Calculated properties

IrRu$_{2}$HfO$_{8}$ (Pmmm), neutral $\mathrm{V_{O}}$ center (next to 2 Hf and 1 Ir), 24-atom supercell, referenced to the pure elements | SevenNet-0 (machine-learned potential) | E$_{f}$ 3.97 eV
HgCuBa$_{2}$S$_{4}$ (P4/mmm), neutral $\mathrm{V_{Hg}}$ center, 32-atom supercell, referenced to the pure elements | SevenNet-l3i5 (machine-learned potential) | E$_{f}$ 1.02 eV
rutile-type RuO$_{2}$, neutral $\mathrm{V_{Ru}}$ center, 24-atom simulation cell, O-rich chemical potentials | SevenNet-l3i5 (machine-learned potential) | E$_{f}$ 0.19 eV
BiSb$_{3}$SeTe$_{5}$ (Cm), neutral $\mathrm{Te_{i}}$ center, 30-atom supercell, referenced to the pure elements | r²SCAN+rVV10 (remark: doubtful: it includes the strain energy of another functional's geometry) | E$_{f}$ 2.35 eV
Nb$_{5}$Hf$_{3}$N$_{8}$ (Pmm2), neutral $\mathrm{V_{N}}$ center (site 1 of 4), 32-atom supercell, referenced to the pure elements | GGA-PBEsol (remark: doubtful) | E$_{f}$ 3.26 eV
Cu$_{6}$SeS$_{5}$ (P3m1), neutral $\mathrm{V_{S}}$ center (site 1 of 5), 36-atom supercell, referenced to the pure elements | r²SCAN | E$_{f}$ 1.71 eV
PtTiGe (R3m), neutral $\mathrm{Pt_{Ge}}$ center, -0.5% biaxial (111) strain, 24-atom supercell, elemental reference states | GGA-PBE (remark: doubtful: it includes the strain energy of another functional's geometry) | E$_{f}$ 2.27 eV
NbCo$_{3}$Li$_{2}$O$_{8}$ (R-3m), neutral $\mathrm{V_{Co}}$ center, 28-atom supercell, referenced to the pure elements | GGA-PBEsol | E$_{f}$ 2.86 eV
NaHF2 (I4/mcm), neutral H interstitial, 32-atom cell, from the pure elements | RPBE (remark: doubtful: it includes the strain energy of another functional's geometry) | E$_{f}$ 5.52 eV
Ga$_{5}$BAs$_{6}$ (Pmm2), neutral $\mathrm{V_{Ga}}$ center (site 3 of 3), 24-atom supercell, referenced to the pure elements | rSCAN (remark: doubtful: it includes the strain energy of another functional's geometry) | E$_{f}$ 3.42 eV
WTaN$_{2}$ (P3m1), neutral $\mathrm{V_{W}}$ center, -1.2% biaxial (0001) strain, 36-atom supercell, elemental reference states | revTPSS (remark: doubtful: it includes the strain energy of another functional's geometry) | E$_{f}$ -1.85 eV
NbMoCN (P3m1), neutral N-on-C antisite, 36-atom cell, from the pure elements | GGA-PBE | E$_{f}$ -0.65 eV